Within r2SCAN+rVV10, C₈H₁₂O₂ in P1̄ is found to have an incompressibility of 12 GPa.

Within DFT (r2SCAN), L1₂-ordered Pd₃Ag is found to have an incompressibility of 158 GPa.

Co4IrGa5 in P4/mmm was studied in DFT (r2SCAN), where its incompressibility equals 197 GPa.

CsLiPuCl6 in P-31c was studied in r2SCAN+rVV10, where its incompressibility equals 15 GPa.

Within DFT (r2SCAN), Ti₃Nb₂C₄ in C2/m is found to have an incompressibility of 223 GPa.

Within DFT (r2SCAN), CaHf₂WO₈ in Cmmm is found to have an incompressibility of 196 GPa.

Within DFT (r2SCAN), Sm3AgSiS7 in P63 is found to have an incompressibility of 74 GPa.

Within DFT (r2SCAN), ScHfTa₂C₄ in P2/m is found to have an incompressibility of 271 GPa.

Ca2Pd3Cu in R-3m was studied in DFT (r2SCAN), where its incompressibility equals 98 GPa.

Within DFT (r2SCAN), Cu₃Mo₂O₈(OH)₂ in P2₁/c is found to have an incompressibility of 54 GPa.

Within DFT (r2SCAN), TiGa₂ in Cmmm is found to have an incompressibility of 115 GPa.

Gd2O2(CO3) in Cmcm was studied in DFT (r2SCAN), where its incompressibility equals 134 GPa.